r2SCAN ΔSCF on HSE06 geometries predicts that a Zn atom (bonded to 4 O at 1.89 to 2.08 Å and 1 F at 2.18 Å; bonded to the added F; 6.6 Å into the amorphous InGaZnO4 from the interface) at Sn on Ga's site with added F (charge 0; 5.0 Å into the amorphous InGaZnO4 from the interface) in a stack of a-SiO<sub>2</sub> on a-InGaZnO<sub>4</sub> (model 2) (remark: atoms' shifts narrowly missed their lab check; one small model of the interface) has a core-level shift (CLS) of Zn 2p from its mean binding energy inside the pristine (defect-free) amorphous InGaZnO<sub>4</sub> of -0.20 eV. HISS gives the (Al<sub>Zn</sub> + V<sub>In</sub>) complex in monoclinic ZnGaInO<sub>4</sub> (P2/m) (with an ordered cation distribution, In sublattice site surrounded by 6 O at 2.19 Å on average, net spin moment 1 μB when the charge is -1 and 0 μB when it is -2) (remark: from an extrapolated curve; such barriers missed their lab check, and real ones can be far lower) a height of the crossing point above the initial-state minimum in the configuration coordinate diagram, hole capture at q = -2 of 0.08 eV. rev-vdW-DF2 gives H loss from adsorbed SiH<sub>3</sub>CH<sub>3</sub> to give SiH<sub>2</sub>CH<sub>3</sub>* and H* on the Ni/Si termination of NiSi(111) after preadsorption of 8.6 CO/nm² (simulation cell of 1.16 nm² in the surface plane) (remark: this method missed its lab check on clean surfaces' barriers; the surface itself rearranges) an activation energy from the adsorbed reactant of 0.97 eV, an apparent activation barrier, referenced to the gas-phase reactant of 0.62 eV and a transition-state destabilisation relative to the clean surface, both energies referenced to the gas (positive = less stable) of 0.82 eV. r2SCAN on r2SCAN+rVV10 geometries gives a substrate-free film of 6 cation layers cut parallel to (0001) from a wurtzite-type GaN crystal (P63mc) (2×2 surface unit cell, area 35 Å², 2 F⁻ added to the positively charged face and an equal number of H⁺ to the negatively charged face) (remark: not checked against measurements; unsure, as the film's gap is nearly or fully closed in r2SCAN+rVV10; includes the effect of the field from its faces' net charge) a slab energy in excess of the bulk crystal and free HF at 0 K, divided by the total area of both surfaces of 0.945 J/m2, a ΔE vs. bulk WZ (P63mc) + free HF at 0 K of 172.6 meV per cation and an E<sub>ads</sub> per charge pair put on the faces of the bare film by taking up HF (negative if favourable) of -5.157 eV. LAK on r2SCAN geometries gives an In atom (bonded to 6 O; 2.78 Å from the defect) at an O vacancy (charge +2; the missing O was bonded to 1 In, 2 Ga and 1 Zn; nearest metals In at 2.1 Å, Zn at 2.3 Å, Ga at 2.4 Å, Ga at 2.4 Å and In at 2.8 Å) in amorphous multicomponent oxide with In, Ga and Zn cations in a mole ratio of 1:3:2 (remark: such values missed their lab check, which had only other elements; a learned potential made the glass) a C_Q(¹¹⁵In) of 301 MHz. rev-vdW-DF2 gives Al(N(CH3)2)F2 adsorbed on Al-terminated D023-ZrAl3(110) (remark: this method missed its lab check on binding energies) a Gibbs adsorption energy within the harmonic approximation at 200 °C and 10 Pa of -1.24 eV, a Gibbs adsorption energy within the harmonic approximation at 300 °C and 10 Pa of -0.96 eV and a Gibbs adsorption energy within the harmonic approximation at 400 °C and 10 Pa of -0.67 eV. r2SCAN predicts that polar o-ZrO<sub>2</sub> with 12.5% of the cations replaced by Gd and 3.12% of the O sites left vacant as compensation (on a (111) polar-phase template at 0% epitaxial strain, in its own energetically favored orientation, one Zr<sub>28</sub>Gd<sub>4</sub>O<sub>62</sub> quasirandom configuration) (remark: not checked against measurements) has a shortest axis of the pseudocubic unit cell of 5.127 angstrom, a middle pseudocubic lattice parameter of 5.187 angstrom and a longest pseudocubic lattice parameter of 5.305 angstrom. r2SCAN ΔSCF gives amorphous Ga-Zn oxide (Ga:Zn = 1:5) (defect-free, quenched sample 7) (remark: such values missed their lab check; a learned potential made the glass) a change in the mean core-level separation E<sub>b</sub>(O 1s) − E<sub>b</sub>(Ga 2p) compared with the β-Ga<sub>2</sub>O<sub>3</sub> crystal of -0.28 eV and a mean O 1s − Zn 2p core-level binding energy difference minus that of crystalline ZnO of -0.37 eV. r2SCAN molecular dynamics predicts that the recoil ejection of Mo from the surface of pristine Mo(100) after an uptake of 1.3 N atoms nm⁻² (kick along the outward normal to Mo, 9 Mo-Mo and 1 Mo-N bonds to the surface, 0.60 Å below the highest atom, 0.79 nm² cell at 0 K, one trajectory at 6.792 eV recoil) has a Mo rise (t = 169.25 fs) of 3.52 angstrom and a Mo rise (t = 222.58 fs) of 4.01 angstrom. r2SCAN+rVV10 on rescaled rev-vdW-DF2 geometries predicts that O diffusion away from the bulk at the Si-terminated PtSi(011) surface (axes b < a < c, 1.3 O atoms/nm², from its most stable site up to 2.37 Å deep to that on the surface) (remark: not checked against measurements; metastable, as a structure with a displaced host atom lies lower; the saddle leads to a state with a displaced host atom) has a zero-point-exclusive overall barrier height of 1.20 eV. LC-ωPBE-D3(BJ)/SMD//B3LYP-D4 with no outer waters gives the aqueous conversion of [Pb(C2H4NO2)(OH)(H2O)] (distorted seesaw, singlet, ligand bound by 1 amine N and 1 carboxyl O) to [Pb(C2H4NO2)(OH)] (trigonal pyramidal, singlet, ligand bound by 1 amine N and 1 carboxyl O) (balanced by liquid water; ligand, in any protonation state: glycinate) (remark: not checked against measurements) a ΔG°(25 °C) of -6.2 kJ mol⁻¹. HSE06-D3(BJ)//r2SCAN+rVV10 predicts that the etch step (*C)3Si• + FNO(g) → (*C)3SiF + NO(g) (the dangling bond taking F from FNO) on 4H-SiC(0001) with a single hydrogen atom chemisorbed on each first-layer Si atom (periodic slab with a lateral area of 0.98 nm²) (remark: this method missed its lab check on barriers; no saddle was found; on the hexagonally stacked one of this polytype's two terraces; semilocal DFT tends to lower or remove radicals' barriers) has an effective activation energy E<sub>a</sub>,eff (largest rise from any state to any subsequent state, desorption included) of 0.11 eV.